First-principles data

1. Ru2SeS3 in P21: r2SCAN (remark: signs depend on the cell's orientation) ionic contribution to the clamped EO tensor element r32 -0.13 pm/V, ionic contribution to the clamped EO tensor element r12 -0.06 pm/V, ionic contribution to the clamped EO tensor element r43 0.00 pm/V, ionic contribution to the clamped EO tensor element r61 0.01 pm/V, ionic contribution to the clamped EO tensor element r52 0.01 pm/V, ionic contribution to the clamped EO tensor element r41 0.00 pm/V
2. NaY3SiS7 in P63: r2SCAN (remark: signs depend on the cell's orientation) ionic contribution to the clamped EO tensor element r13 1.99 pm/V, ionic contribution to the clamped EO tensor element r33 -0.98 pm/V, ionic contribution to the clamped EO tensor element r51 0.33 pm/V, ionic contribution to the clamped EO tensor element r41 -0.17 pm/V
3. CsIO3 in Pmn21: r2SCAN (remark: signs depend on the cell's orientation) ionic contribution to the clamped EO tensor element r33 -1.28 pm/V, ionic contribution to the clamped EO tensor element r51 -0.69 pm/V, ionic contribution to the clamped EO tensor element r13 -0.68 pm/V, ionic contribution to the clamped EO tensor element r42 -0.34 pm/V, ionic contribution to the clamped EO tensor element r23 -0.09 pm/V
4. La3BiO4Se3 in Amm2: r2SCAN (remark: signs depend on the cell's orientation) ionic contribution to the clamped EO tensor element r42 -24.3 pm/V, ionic contribution to the clamped EO tensor element r13 -8.90 pm/V, ionic contribution to the clamped EO tensor element r51 -3.28 pm/V, ionic contribution to the clamped EO tensor element r23 -2.83 pm/V, ionic contribution to the clamped EO tensor element r33 -2.50 pm/V
5. BaCaZnP2 in Cmc21: r2SCAN and r2SCAN+rVV10 (remark: signs depend on the cell's orientation) ionic contribution to the clamped EO tensor element r33 2.25 pm/V, ionic contribution to the clamped EO tensor element r13 -0.48 pm/V, ionic contribution to the clamped EO tensor element r51 -0.34 pm/V, ionic contribution to the clamped EO tensor element r42 -0.57 pm/V, ionic contribution to the clamped EO tensor element r23 -0.22 pm/V
6. KCu2VS4 in Ama2: r2SCAN (remark: signs depend on the cell's orientation) ionic contribution to the clamped EO tensor element r23 -0.19 pm/V, ionic contribution to the clamped EO tensor element r33 0.61 pm/V, ionic contribution to the clamped EO tensor element r42 0.05 pm/V, ionic contribution to the clamped EO tensor element r51 -0.76 pm/V, ionic contribution to the clamped EO tensor element r13 0.98 pm/V
7. BaCa2Y6O12 in P-6: r2SCAN (remark: signs depend on the cell's orientation) ionic contribution to the clamped EO tensor element r11 -0.08 pm/V, ionic contribution to the clamped EO tensor element r22 0.00 pm/V
8. svyatoslavite (CaAl2Si2O8): r2SCAN (remark: signs depend on the cell's orientation) ionic contribution to the clamped EO tensor element r32 -0.42 pm/V, ionic contribution to the clamped EO tensor element r61 0.27 pm/V, ionic contribution to the clamped EO tensor element r22 0.26 pm/V, ionic contribution to the clamped EO tensor element r43 -0.10 pm/V, ionic contribution to the clamped EO tensor element r52 -0.14 pm/V, ionic contribution to the clamped EO tensor element r63 -0.10 pm/V
9. ZnS in P63mc: r2SCAN (remark: signs depend on the cell's orientation) ionic contribution to the clamped EO tensor element r33 -0.52 pm/V, ionic contribution to the clamped EO tensor element r13 0.27 pm/V, ionic contribution to the clamped EO tensor element r51 0.27 pm/V
10. In2Te3 in I41md: r2SCAN and r2SCAN+rVV10 (remark: signs depend on the cell's orientation) ionic contribution to the clamped EO tensor element r33 -0.50 pm/V, ionic contribution to the clamped EO tensor element r13 0.41 pm/V, ionic contribution to the clamped EO tensor element r51 -1.16 pm/V
11. Mg3Al14O24 in Cm: r2SCAN (remark: signs depend on the cell's orientation) ionic contribution to the clamped EO tensor element r13 0.10 pm/V, ionic contribution to the clamped EO tensor element r33 0.07 pm/V, ionic contribution to the clamped EO tensor element r53 0.04 pm/V, ionic contribution to the clamped EO tensor element r31 0.03 pm/V, ionic contribution to the clamped EO tensor element r42 -0.01 pm/V, ionic contribution to the clamped EO tensor element r11 -0.03 pm/V
12. ZrRhSb in F-43m: r2SCAN (remark: signs depend on the cell's orientation) ionic contribution to the clamped EO tensor element r41 -1.19 pm/V
13. Cu(C4H4N2)(SCN) in P21: r2SCAN and r2SCAN+rVV10 (remark: signs depend on the cell's orientation) ionic contribution to the clamped EO tensor element r32 -1.48 pm/V, ionic contribution to the clamped EO tensor element r22 0.33 pm/V, ionic contribution to the clamped EO tensor element r43 0.06 pm/V, ionic contribution to the clamped EO tensor element r12 -1.10 pm/V, ionic contribution to the clamped EO tensor element r61 2.65 pm/V, ionic contribution to the clamped EO tensor element r52 -0.58 pm/V
14. Zn4TeSe3 in P-43m: r2SCAN and r2SCAN+rVV10 (remark: signs depend on the cell's orientation) ionic contribution to the clamped EO tensor element r41 0.11 pm/V
15. NaSnN in P63mc: r2SCAN and r2SCAN+rVV10 (remark: signs depend on the cell's orientation) ionic contribution to the clamped EO tensor element r51 -0.16 pm/V, ionic contribution to the clamped EO tensor element r33 1.08 pm/V, ionic contribution to the clamped EO tensor element r13 -0.61 pm/V
16. AgMg2InS4 in I-42m: r2SCAN (remark: signs depend on the cell's orientation) ionic contribution to the clamped EO tensor element r63 1.06 pm/V, ionic contribution to the clamped EO tensor element r41 0.53 pm/V
17. LaBS3 in Pna21: r2SCAN (remark: signs depend on the cell's orientation) ionic contribution to the clamped EO tensor element r42 -2.58 pm/V, ionic contribution to the clamped EO tensor element r23 -1.53 pm/V, ionic contribution to the clamped EO tensor element r33 0.85 pm/V, ionic contribution to the clamped EO tensor element r13 -0.50 pm/V, ionic contribution to the clamped EO tensor element r51 -0.46 pm/V
18. 2H-AlN: r2SCAN (remark: signs depend on the cell's orientation) ionic contribution to the clamped EO tensor element r33 1.62 pm/V, ionic contribution to the clamped EO tensor element r13 -0.78 pm/V, ionic contribution to the clamped EO tensor element r51 -0.53 pm/V
19. SrBi2SnO6 in R3: r2SCAN (remark: signs depend on the cell's orientation) ionic contribution to the clamped EO tensor element r51 -11.5 pm/V, ionic contribution to the clamped EO tensor element r13 -11.5 pm/V, ionic contribution to the clamped EO tensor element r33 -10.7 pm/V, ionic contribution to the clamped EO tensor element r22 -8.39 pm/V, ionic contribution to the clamped EO tensor element r41 -5.93 pm/V, ionic contribution to the clamped EO tensor element r11 -4.76 pm/V
20. Ag2ZnSiSe4 in I-4: r2SCAN (remark: signs depend on the cell's orientation) ionic contribution to the clamped EO tensor element r41 -1.10 pm/V, ionic contribution to the clamped EO tensor element r63 -0.84 pm/V, ionic contribution to the clamped EO tensor element r51 0.20 pm/V, ionic contribution to the clamped EO tensor element r13 -0.14 pm/V
21. AgAlTeS in Cc: r2SCAN and r2SCAN+rVV10 (remark: signs depend on the cell's orientation) ionic contribution to the clamped EO tensor element r42 -0.79 pm/V, ionic contribution to the clamped EO tensor element r51 0.87 pm/V, ionic contribution to the clamped EO tensor element r13 0.65 pm/V, ionic contribution to the clamped EO tensor element r23 -0.43 pm/V, ionic contribution to the clamped EO tensor element r53 0.24 pm/V, ionic contribution to the clamped EO tensor element r31 -0.06 pm/V
22. CaZn3F8 in Cm: r2SCAN (remark: signs depend on the cell's orientation) ionic contribution to the clamped EO tensor element r33 2.06 pm/V, ionic contribution to the clamped EO tensor element r11 -0.87 pm/V, ionic contribution to the clamped EO tensor element r53 -0.59 pm/V, ionic contribution to the clamped EO tensor element r62 0.47 pm/V, ionic contribution to the clamped EO tensor element r31 -0.51 pm/V, ionic contribution to the clamped EO tensor element r51 0.50 pm/V
23. InTe in P-6m2: r2SCAN and r2SCAN+rVV10 (remark: signs depend on the cell's orientation) ionic contribution to the clamped EO tensor element r22 0.32 pm/V
24. K2SrP4O12 in I-4: r2SCAN (remark: signs depend on the cell's orientation) ionic contribution to the clamped EO tensor element r41 0.81 pm/V, ionic contribution to the clamped EO tensor element r63 0.58 pm/V, ionic contribution to the clamped EO tensor element r51 -0.06 pm/V, ionic contribution to the clamped EO tensor element r13 0.27 pm/V